ωB97X-D3(BJ) predicts that gaseous MoF3 (name: molybdenum trifluoride) has a harm. freq. (mode 1/6, ascending) of 146 cm⁻¹, a harm. freq. (mode 2/6, ascending) of 164 cm⁻¹, a harm. freq. (mode 3/6, ascending) of 168 cm⁻¹, a harm. freq. (mode 4/6, ascending) of 675 cm⁻¹, a harm. freq. (mode 5/6, ascending) of 697 cm⁻¹ and a harm. freq. (mode 6/6, ascending) of 698 cm⁻¹.
HSE06 at r2SCAN's lattice predicts that Hf on Zr's site next to interstitial H in monoclinic ZrO2 (space group P21/c) (charge -1, C1 symmetry, local vibrational mode: the 3rd highest of 3) has a vibrational frequency in the harmonic approximation of 965 cm⁻¹.
HSE06 at r2SCAN's lattice gives Te on Si's site next to interstitial N in diamond cubic Si (space group Fd-3m) (charge +1, Cs symmetry, local vibrational mode: the 3rd highest of 3, mostly of atoms other than the defect's N) a vibrational wavenumber in the harmonic approximation using a cell with 64 sites and a single k point of 610 cm⁻¹.
rev-vdW-DF2 predicts that the band of the O-H stretch of OH bonded to Si (2 modes per cell) at the reacting site before the step O-H* + SiPh(OMe)3 → O-SiPh(OMe)2* + MeOH on a-SiO2 surface at a coverage of 4.1 OH/nm² (cell area 1.5 nm²) (remark: such values missed their lab check in r2SCAN+rVV10; one small patch, and a learned potential made the glass) has an intensity-weighted band center in the harmonic approximation of 3716 cm⁻¹.
r2SCAN+rVV10 gives the band of the Si-H stretch of SiH bonded to three C (the higher in wavenumber of 2 such; 2 modes per cell) at the reacting site after the step Si-H* + HfCl4 → Si-HfCl3* + HCl on (0001)-oriented SiC (4H polytype) with one hydrogen atom bonded to each uppermost silicon atom (cell area 1.0 nm²) (remark: the product may have lower forms) an intensity-weighted band center in the harmonic approximation of 2239 cm⁻¹, a fundamental frequency in the Morse oscillator model of 2167 cm⁻¹ and a harmonic vibrational frequency upon H-to-D isotopic substitution of 1609 cm⁻¹.
RPBE at r2SCAN's lattice gives a complex of a carbon atom occupying a silicon lattice site and a magnesium atom occupying a silicon lattice site (C_Si–Mg_Si) in β-trisilicon tetranitride (space group P63/m) (charge -2, C1 symmetry, local vibrational mode: the 3rd highest of 3 found about its light atoms, mostly of atoms other than the defect's C, in a phonon gap) (remark: its lab check passed, but had no case like this; further local modes may be missing) a vibrational frequency in the harmonic approximation of 782 cm⁻¹.
HSE06 at r2SCAN's lattice gives a complex of a germanium atom occupying an aluminum lattice site and a silicon atom occupying an aluminum lattice site (Ge_Al–Si_Al) in w-aluminium nitride (charge 0, Cs symmetry, local vibrational mode: the only one, mainly a stretch of N-Si) a vibrational frequency in the harmonic approximation of 975 cm⁻¹.
DFT-r2SCAN gives B on Si's site in Si2N2O (space group Cmc21) (charge -1, C1 symmetry, local vibrational mode: the highest of 3, mostly of atoms other than the defect's B, in a phonon gap) (remark: its lab check passed, but had no case like this) a vibrational frequency in the harmonic approximation of 838 cm⁻¹.
rev-vdW-DF2 gives the band of the O-H stretch of hydrogen-bonded OH bonded to two Al (one mode per cell) at the reacting site after the step O-H* + O-HfCl3* → (O)2HfCl2* + HCl (earlier: HfCl4 binds at O-H and loses Cl as HCl) on (0001)-oriented α-Al2O3 with a hydroxylated surface (15.3 bridging OH sites/nm²) (cell area 1.4 nm²) (remark: such values missed their lab check in r2SCAN+rVV10; the product may have lower forms) a vibrational frequency in the harmonic approximation of 3509 cm⁻¹.
ωB97X-D3(BJ) gives gaseous SnH2⁻ (doublet, anion of: tin dihydride) a harm. freq. (mode 1/3, ascending) of 774 cm⁻¹, a harm. freq. (mode 2/3, ascending) of 1588 cm⁻¹ and a harm. freq. (mode 3/3, ascending) of 1595 cm⁻¹.
ωB97X-D3(BJ) gives gaseous PtOCl⁺ (triplet, cation of: chlorooxoplatinum) a harm. freq. (mode 1/3, ascending) of 120 cm⁻¹, a harm. freq. (mode 2/3, ascending) of 452 cm⁻¹ and a harm. freq. (mode 3/3, ascending) of 923 cm⁻¹.
rev-vdW-DF2 predicts that the band of the antisymmetric Si-Cl stretch of Cl bonded to Si (one mode per cell) at the reacting site after the step SiH2Cl2(g) → SiHCl2* + H* (at the two atoms of one dimer (bare Si and bare Si)) on clean Si0.75Ge0.25(001)-2×1 (2.4 nm² cell) (remark: the product may have lower forms) has a vibrational frequency in the harmonic approximation of 536 cm⁻¹.